With r2SCAN+rVV10, we obtain for SiMe3Cl adsorbed on bare bixbyite In2O3(111) (molecular adsorbate, areal density 0.56 nm⁻²) (remark: at best metastable, as a reacted form is lower in r2SCAN+rVV10) a deformation energy of the surface of 0.05 eV, a deformation energy of the adsorbate of 0.09 eV, an interaction energy of the deformed adsorbate and surface of -1.14 eV and a nonlocal dispersion term of the adsorption energy of -0.37 eV.
With r2SCAN+rVV10, we obtain for Si2H6 on the TiN(111) surface with a full monolayer of O substituting for the next N layer (molecular adsorbate, areal density 1.08 nm⁻²) (remark: an idealized termination; at best metastable, as a reacted form is lower in r2SCAN+rVV10; some Bader basins are ill defined) a net Bader charge on the adsorbate of 0.02 e.
With harmonic transition-state theory on optB88-vdW//rev-vdW-DF2, we obtain for Ta(CH3O)3* dissociation to Ta(CH3O)2* + CH3O* on Al3Ta(110)-Al (remark: the same calculation in rev-vdW-DF2 missed its lab check on barriers) a log10 of the forward rate constant in s⁻¹ (200 °C) of 5.9, a log10 of the forward rate constant in s⁻¹ (300 °C) of 7.2, a log10 of the forward rate constant in s⁻¹ (400 °C) of 8.1 and a log10 of the backward rate constant in s⁻¹ (300 °C, per site at unit coverages) of 9.1.
Calculations on an O atom (bonded to 3 Ga; 2.42 Å from the defect) at interstitial H (charge -1; as H on metal; nearest metals Ga at 1.7 Å, Ga at 2.0 Å, Ga at 2.2 Å, Ga at 2.7 Å and Ga at 2.9 Å) in amorphous Ga-Zn mixed oxide with a molar Ga-to-Zn ratio of 5:1 with LAK on r2SCAN geometries (remark: such values missed their lab check; a learned potential made the glass; usually not the lowest form at this charge) yield a quadrupole coupling C_Q of ¹⁷O of 5.43 MHz.
Calculations on Co_Cd in wurtzite CdS with DD-RSH-CAM yield a distance from the Co atom to its nearest neighbour, S (charge 0) of 2.39 Å and a displacement of the Co atom from the lattice site (charge 0) of 0.02 Å.
Calculations on Na_Si in diamond cubic Si with DD-RSH-CAM yield a highest stable charge of 1 e.
With optB88-vdW//r2SCAN+rVV10, we obtain for the reaction [C2H3O2]* + Ru(cymene)(chd) → [C2H3O2]Ru(cymene)* + chd (Ru(cymene)(chd) = (1,3-cyclohexadiene)(p-cymene)ruthenium) at a full inhibitor layer of acetic acid (bound by AcOH + OH* → C2H3O2* + H2O; 3.4 per nm²) on amorphous SiO2 surface bearing 4.1 OH groups per nm² (surface cell area 1.45 nm²) (remark: not checked against measurements; from a constrained structure, not a true saddle; one patch of a glass that a learned potential made; the products lie above the transition state; the slab has a lower form) a transition-state energy (relative to the separated reactants) of 1.69 eV.
With r2SCAN+rVV10, we obtain for the ligand transfer F* + NbCl5 → Cl* + NbFCl4, which hands Cl to a top Zn atom (originally bonded to 4 F and 1 O) on fluorinated wz-ZnO(10-10), 11.9 F nm⁻² (1.34 nm² supercell) (remark: not checked against measurements; the surface is metastable, as it has a lower form) a reaction energy (from the separated reactants to the separated products) of -0.78 eV, a reaction energy (from the separated reactants to the adsorbed products, before desorption) of -1.93 eV and a desorption energy of the gaseous product of 1.15 eV.
Calculations on the reaction Si-O + H2O → Si-OH + H-O of one molecule with one Si-O bond in amorphous Si30B8O72 (borosilicate glass, 4 B : 15 Si) (at one 1.63 Å bond picked for a low transition state and for a low product, with the attacked Si bonded to 4 O, and the leaving O to 1 B and 1 Si at an angle of 137° to the bond) with PBE0-D3(BJ) on r2SCAN+rVV10 geometries (remark: the glass is a bond-switching model) yield a calculated gap of the cell at Γ (before the molecule comes) of 8.28 eV, a calculated gap of the cell at Γ (with the molecule beside it, before it reacts) of 7.88 eV, a calculated gap of the cell at Γ (at the transition state) of 8.14 eV and a calculated gap of the cell at Γ (in the product) of 8.36 eV.
With scalar-relativistic ωB97M-V, we obtain for an isolated system of one neutral rubidium atom and one neutral ruthenium atom (lowest state found, head-on (180° c.m. scattering), c.m. energies) (remark: not checked against measurements) a distance of closest approach (at 1 eV) of 2.003 Å, a distance of closest approach (at 3 eV) of 1.847 Å, a distance of closest approach (at 10 eV) of 1.635 Å, a distance of closest approach (at 30 eV) of 1.410 Å, a distance of closest approach (at 100 eV) of 1.140 Å and a distance of closest approach (at 300 eV) of 0.905 Å.
With r2SCAN+rVV10, we obtain for zinc blende AlN co-doped with 8.33% Mg and 4.17% Ta on the cation sites (0 GPa, Al42Mg4Ta2N48 quasirandom supercell, single configuration) an effective coordination number of Al of 3.9, a mean bond length of Al of 1.893 Å, an effective coordination number of Ta of 4.0, a mean bond length of Ta of 1.939 Å, an effective coordination number of Mg of 3.9 and a mean bond length of Mg of 2.039 Å.
Calculations on an inhibitor layer of pivalic acid (bound by tBuCOOH → C5H9O* + O* + ½ H2) on bare (110) face of molybdenum (surface cell area 1.54 nm²) with rev-vdW-DF2//r2SCAN+rVV10 (remark: r2SCAN+rVV10 missed its lab check on layers' densities and losses; the first product reacted further) yield a saturation coverage (until sites run out or further molecules gain over 2.0 eV less than the first) of 2.6 molecules per nm².
With r2SCAN+rVV10 with PBEsol's Born charges and ε∞, we obtain for perovskite SrTiO3:Zr (1 Zr_Ti per 4 f.u.) ((110) film, +2% biaxial strain, space group P1, pseudocubic axes with a ≤ b, single domain, T = 0 K, constant strain) (remark: this method missed its lab check; for one orientation of the dopants; the field probably drives it into or near another form; the cell is polar, so this may be a frozen ferroelectric's response; r2SCAN+rVV10 missed a lab check of how strain shifts anatase's soft mode; omits the quantum motion that keeps real SrTiO3 non-polar) a polarization induced by 1 MV/cm (normal to the film, in the softer sense) of 18.50 μC/cm² and an energy density stored at 1 MV/cm (normal to the film, in the softer sense) of 9.03 J/cm³.
With r2SCAN+rVV10, we obtain for monoclinic (P21/c) Hf0.25Zr0.75O2 with Y on 12.5% of the cation sites and compensating vacancies on 3.12% of the O sites (stress-free, one quasi-random Zr21Hf7Y4O62 cell) an effective coordination number of O of 3.4 and a mean bond length of O of 2.144 Å.
Calculations on F interstitial in amorphous In-Ga-O (In:Ga = 1:1) (fluoride bridging three In atoms when the charge is -1, In–F bonds 2.21 Å, 2.32 Å and 2.39 Å long, EF at the conduction band bottom, F chemical potential taken from ½F2) with HSE06 (remark: a learned potential made the glass; not checked against measurements; one site in one model) yield a formation energy (charge -1) of -3.06 eV.
Calculations on a surface Ru atom (bonded to 9 Ru, and to Al of the adsorbate; level with the adsorbate-free surface's top heavy atom; one of 2 alike) beside reacted AlCl3 (split into AlCl2 (on Ru) and Cl (on Ru)) on bare Ru(0001) (coverage 0.99 per nm²) with r2SCAN+rVV10 (remark: other products may be lower) yield a shortest bond length Ru-Ru of 2.57 Å, a longest bond length Ru-Ru of 2.76 Å and a bond length Ru-Al (to the adsorbate) of 2.55 Å.
Calculations on an O atom (bonded to 2 In and 1 Ga at 1.87 to 2.48 Å) in amorphous 1:3:2 indium-gallium-zinc oxide (sample 1, generated by quenching, no defect introduced) with r2SCAN with semicore states (remark: such values missed their lab check; a learned potential made the glass) yield a quadrupole coupling C_Q of ¹⁷O of 5.06 MHz.
Calculations on an isolated system of one neutral boron atom and one neutral oxygen atom (lowest state found, head-on (180° c.m. scattering), c.m. energies) with scalar-relativistic MP2 (remark: not checked against measurements) yield a distance of closest approach (at 1000 eV) of 0.1995 Å and a distance of closest approach (at 3000 eV) of 0.1054 Å.
With r²SCAN, we obtain for interstitial H in amorphous InGaZnO4 (cooled at 3 K/ps) (168-atom sample no. 3, Fermi level at the conduction band minimum, against ½H2) (remark: a learned potential made the glass; not checked against measurements) a formation energy at the most stable site (charge +1) of -1.02 eV and a formation energy at the most stable site (charge -1, counting only the hydride at -1) of 1.12 eV.
With r2SCAN+rVV10//rev-vdW-DF2, we obtain for CHCHCHC(ads) → CHCHC(ads) + CH(ads) on Al-terminated theta-CuAl2(001) (remark: the same calculation in rev-vdW-DF2 missed its lab check) an activation barrier from the adsorbed reactant of 1.34 eV.
With harmonic transition-state theory on rev-vdW-DF2, we obtain for CH2CNC* dissociation into CH2C* and CN* on Ni(111) (remark: this method missed its lab check on barriers) a log10 of the forward rate constant in s⁻¹ (200 °C) of 9.3, a log10 of the forward rate constant in s⁻¹ (300 °C) of 10.0, a log10 of the forward rate constant in s⁻¹ (400 °C) of 10.6 and a log10 of the backward rate constant in s⁻¹ (300 °C, per site at unit coverages) of 4.2.
With ωB97M-V//ωB97X-D3(BJ), we obtain for Ru⁻ formation from gaseous Ru(CO) by electron attachment with loss of neutral CO (remark: not checked against measurements; an atom's spin-orbit lowering may be too small) a thermochemical threshold energy at 0 K of 0.96 eV.
Calculations on the N_O–Sr_Hf center in m-HfO2 (charge +2, at a 3-fold site of O, C1 symmetry, local vibrational mode: the 2nd highest of 2) with r²SCAN (remark: its lab check passed, but had no case like this) yield an isotope shift of the harmonic wavenumber (¹⁵N in place of ¹⁴N at the defect's N) of -16.6 cm-1.
With ωB97M-V/C-PCM//B3LYP-D4, we obtain for the aqueous cleavage of the Ga-O bond of Ga(OH)2(H2O)-OIn(OH)2(H2O) (a cluster model of an oxide of In, Ga, Zn or Sn, such as IGZO or ITO) by HCl (3 further explicit waters, etchant at 1 mol/L, its parts already together, a path on which the metal first binds the new group) (remark: this method missed its lab check; the change with temperature is unreliable; rough, as its top isn't a saddle; the metal has fewer neighbors than in many solids, so may react far more easily than its film; the metal may hold too few waters; ωB97M-V's barriers on metals are below measured ones; forms with a further bridge, which can be much lower, were left out) a log10 of the Eyring rate per bond in s⁻¹ (80 °C, 1 mol/L of preassociated etchant) of 7.3.
Calculations on the ligand-exchange pathway from SiHCl3 + Al(CH3)3 to SiCl3CH3 + AlH(CH3)2 in the gas phase with ωB97M-V//ωB97X-D3(BJ) yield a Eckart tunneling factor at the highest transition state (100 °C) of 1, a Eckart tunneling factor at the highest transition state (200 °C) of 1, a Eckart tunneling factor at the highest transition state (300 °C) of 1 and a Eckart tunneling factor at the highest transition state (400 °C) of 1.
With r2SCAN+rVV10, we obtain for an unsupported 8-cation-layer (101) slab cleaved from ferroelectric o-Hf0.5Zr0.5O2 (Pca21) (polar axis c, Hf and Zr in alternate planes, at +3% biaxial strain, with 1 × (OH⁻ added on the positive face and H⁺ added on the negative face) per 39 Å² cell) (remark: not checked against measurements) a mean bond length of O bound to 2 cations (at the polarization's negative face) of 1.98 Å, a mean Bader charge of O bound to 2 cations (at the polarization's negative face) of -1.24 e, a mean bond length of O bound to 3 cations (at the polarization's negative face) of 2.18 Å, a mean Bader charge of O bound to 3 cations (at the polarization's negative face) of -1.32 e, a mean bond length of OH bound to 2 cations (at the polarization's negative face) of 2.26 Å and a mean Bader charge of OH bound to 2 cations (at the polarization's negative face) of -0.72 e.
With rev-vdW-DF2, we obtain for an ordered monolayer of the silanetriol C11H26O4Si (O-H* + R-Si(OH)3 → O-Si(OH)2R* + H2O, R = 11-hydroxyundecyl) on hydroxyl-terminated α-Al2O3(0001) (bridging OH, 15.3 nm⁻²) (molecular coverage 3.41 nm⁻², 2 per periodic cell) (remark: this kind of calculation missed its lab check; such changes were mostly too negative; the silanes aren't cross-linked) a change in work function on coating (the step in the vacuum level, with no band bending) of 1.78 eV.
Calculations on Al substituting for Ru at the Σ5 (310)[001] symmetric tilt grain boundary in CsCl-type RuAl (substituting on the most compressed Ru site, one antisite atom per 0.84 nm²) with r²SCAN (remark: not checked against measurements) yield a segregation energy from a substitutional site in bulk RuAl (negative if bound) of 0.93 eV.
Calculations on the initial uptake of Hf(NO3)4 with no inhibitor on clean W(110) surface versus an a-SiO2 surface with 4.1 OH groups per nm² (precursor pressure of 10 Pa) with transition-state theory on optB88-vdW//r2SCAN+rVV10 (no better than guessing on published processes) (remark: r2SCAN+rVV10 missed its lab check on sticking probabilities; first steps on ideal surfaces, not a film's selectivity; one patch of a glass that a learned potential made; the slab has a lower form; this approach missed its lab check on selectivity; uptake on W(110) may be too high) yield a log10 of the uptake rate on W(110) over that on SiO2 (250 °C) of 2.4 and a log10 of the uptake rate on W(110) over that on SiO2 (350 °C) of 3.0.
With GGA-PBEsol, we obtain for Mg at the coincidence interface of Mo(001) with TiN(001) (one solute atom per 0.79 nm², matched at 8:9 surface cells, rotated by 45°, TiN strained by -0.7% and -0.7%) (remark: not checked against measurements; an idealized interface, with no sites tried inside the TiN) a segregation energy from a substitutional site in bulk Mo (negative if bound) (most stable site) of -0.81 eV.
Calculations on P_Al in 2H-AlN (in the q = -2 charge state) with r²SCAN (remark: such values missed their lab check, which had only other elements) yield an initial-state Al 2p binding-energy shift from the perfect crystal (one atom 4.6 Å from the defect's centre) of -0.84 eV.
With r2SCAN+rVV10//rev-vdW-DF2, we obtain for hydrogen adatom layer on the silicon-terminated Mo3Si(110) surface (supercell area of 1.35 nm²) (remark: not checked against measurements; at best metastable in rev-vdW-DF2) a mean formation energy per adsorbate (20.7 per nm², against H2(g)) of -0.16 eV.